Computed values

At the r2SCAN+D3(BJ) level, the Se_{I} defect (site 2 of 3) in Br1 I5 Ti2 (space group Amm2) (substitution level 1/20) (remark: doubtful: the cells may differ in a second way, such as a distortion that only some of them made, so their differences needn't come from the stated change) shows a lattice constant a of 6.381 Å and a change in volume per atom of -3.016 %.
At the r2SCAN meta-GGA level, intermetallic CoNi2Al2(10-11) surface (space group R-3m) (film thickness 9.1 Å) (remark: doubtful: the cells may differ in a second way, such as a distortion that only some of them made, so their differences needn't come from the stated change) shows a surface energy of 1.83 J/m2.
At the HSE06 hybrid DFT level, the neutral V_{Pd} defect (site 2 of 2) in Pd3AuTe8 (palladium gold telluride) (space group C2/m) (36-atom supercell) shows a density of states within about 0.4 eV of the Fermi level of 0.427 states/eV per atom.
According to HSE06 hybrid DFT, an isolated sheet of VSnPt2Se8 (vanadium tin platinum selenide) (space group C2/m) (layer count 2) has a net magnetic moment of 0.08 μB/atom.
According to HSE06 hybrid DFT, Hf4AuSnN2 (hafnium gold tin nitride) (space group P-6m2) has a calculated band gap of 0.00 eV.
According to r2SCAN+SOC, intermetallic MgYbGa4(11-20) surface (space group P-6m2) (film thickness 10.9 Å) (remark: doubtful: it includes the strain energy of another functional's geometry) has a surface energy of 1.04 J/m2.
At the HSE06 hybrid DFT level, Ca2PtAu (space group Amm2) shows a density of states within about 0.4 eV of the Fermi level of 0.321 states/eV per atom.
According to PET-OMat-S (machine-learned potential), Sr3CaS4 (strontium calcium sulfide) (space group Cmmm) has a shear modulus (Hill average) of 33.43 GPa, a Young's modulus (Hill average) of 82.09 GPa, a Poisson's ratio (Hill average) of 0.228, a longitudinal speed of sound in a polycrystal of 5.324 km/s, a transverse speed of sound in a polycrystal of 3.161 km/s and an elastic Debye temperature of 348.5 K.
At the PBE0 level, Cs2 Rb2 S1 Se4 Te1 (space group Cm) shows a calculated band gap of 2.52 eV.
According to r2SCAN meta-GGA, Cd1 Hg1 O1 Se1 (space group Pca21) has a volume of 21.5 Å³/atom.
According to HSE06 hybrid DFT, intermetallic CuSn2(111) surface (space group Fm-3m) (film thickness 7.4 Å) (remark: doubtful) has a work function of 4.18 eV.
According to DFT (PBEsol), Cd1 Mg1 S1 Se1(010) surface (space group Pmc21) (film thickness 7.2 Å) has a calculated band gap of 1.96 eV.
At the MS-B86bl level, intermetallic Mg6Rh2Pd(0001) surface (space group P-3m1) (film thickness 16.9 Å) shows a density of states within about 0.2 eV of the Fermi level of 0.318 states/eV per atom.
According to PET-OMAD-S (machine-learned potential), a substitutional vanadium impurity at the W site in intermetallic TaW2Mo2 (space group R-3m) (substitution level 1/14) has a substitution energy of -0.15 eV.
At the HSE06 hybrid DFT level, gadolinium disulfide(001) surface (space group P21/c) (film thickness 11.6 Å) shows an electron affinity of 3.64 eV.
At the r2SCAN+D3(BJ) level, Bi2Sb4Se4Te5 (space group Cm) shows a calculated smallest direct gap of 0.229 eV.
According to r2SCAN meta-GGA, the neutral W_{Se} defect (site 6 of 6) in a sheet of PdZrWSe6 (palladium zirconium tungsten selenide) (27-atom simulation cell, with respect to the elemental phases) has a formation energy of 3.91 eV.
At the HSE06 hybrid DFT level, the Ga_{Si} defect in HfNi4Si2 (hafnium nickel silicide) (space group P42/mnm) (substitution level 1/8) shows a substitution energy of 1.06 eV.
At the HSE06 hybrid DFT level, anticotunnite magnesium silicide(001) surface (film thickness 8.0 Å) (remark: doubtful: it includes the strain energy of another functional's geometry) shows a surface energy of 0.77 J/m2.
According to r2SCAN-L, the neutral Ir_{Mg} defect in intermetallic MgIrRhAl (space group F-43m) (32-atom supercell) has a density of states within about 0.4 eV of the Fermi level of 0.372 states/eV per atom.
At the MACE-MPA-0 (machine-learned potential) level, intermetallic LaRhNiGa2 (space group P4/nmm) shows a lowest optical phonon at the zone centre (negative if imaginary) of 54.66 cm⁻¹.
At the DFT (PBEsol) level, intermetallic NiCu4Al5(101) surface (space group P4/mmm) (film thickness 11.6 Å) shows a surface energy of 1.63 J/m2.
At the HSE06 hybrid DFT level, the neutral Ta_{Ti} defect in intermetallic TiTaMoRu (space group F-43m) (32-atom supercell) shows a density of states within about 0.4 eV of the Fermi level of 0.568 states/eV per atom.
At the MACE-MPA-0 (machine-learned potential) level, the Hg_{Zn} defect (site 3 of 4) in S3 Se1 Zn4 (space group R3m) (substitution level 1/16) shows a substitution energy of 1.48 eV.
At the DFT (PBEsol) level, intermetallic Ca2Pd6Ga(001) surface (space group C2/m) (film thickness 17.6 Å) shows a work function of 4.94 eV.
At the BLYP level, In3Al3N5As (space group Cm) (remark: doubtful: it includes the strain energy of another functional's geometry) shows a formation energy of -0.46 eV/atom.
At the DFT (PBEsol) level, MnFeB8 (space group P2/m) shows a bulk modulus of 290 GPa.
At the rev-vdW-DF2 level, VSn2Se6 (vanadium tin selenide) (space group R-3) (remark: doubtful: the cells may differ in a second way, such as a distortion that only some of them made, so their differences needn't come from the stated change) shows a density of states within about 0.2 eV of the Fermi level of 0.542 states/eV per atom.
At the r2SCAN+D3(BJ) level, Nb substituting for Mo in Sn2Mo2S7Te (space group Cm) (1 in 6) (remark: doubtful: it includes the strain energy of another functional's geometry) shows a substitution energy of -1.11 eV.
According to BEEF-vdW, the Sb_{Te} defect (site 2 of 4) in Ba1 Cu6 Se1 Te6 (space group P2) (substitution level 1/12) (remark: doubtful: it includes the strain energy of another functional's geometry) has a substitution energy of 0.73 eV.
At the HISS level, an isolated sheet of S1 Se1 W1 (space group Pnma) (layer count 3) shows an electron affinity of 3.69 eV.
According to HSE06 hybrid DFT, intermetallic ScHfSn (space group P4/nmm) has a calculated band gap of 0.00 eV.